Simulation summary

near-interface Si dangling bond backed by three Si, HfSiO₄ on Si(001), 0.6 Å into the Si from interface 1, the upper (001) face of Si against HfSiO4, total charge +1, reaction: Si-H → bare Si + H in a nearby bond
functional: r2SCAN + harmonic transition-state theory
remark: one path at one site in one model; only H's modes are counted; no tunnelling; the same calculation in HSE06 missed its lab check
KIE (kH/kD) of the reverse reaction at 125 °C: 1.8
KIE (kH/kD) of the reverse reaction at 400 °C: 1.6